- tetragonal CdCaO2 (P4/mmm, No. 123): HSE06 (remark: or more) minimum same-k energy spacing from the lowest conduction band to the next near the conduction band minimum in HSE06 3 eV
- CuCr2S4 (Fd-3m), (100) surface: r2SCAN energy of hydrogen adsorption with the regularized-restored SCAN (r²SCAN) functional -0.54 eV, energy of chlorine adsorption with the regularized-restored SCAN (r²SCAN) functional 0.09 eV, r²SCAN adsorption energy difference ΔE_H* − ΔE_Cl* -0.63 eV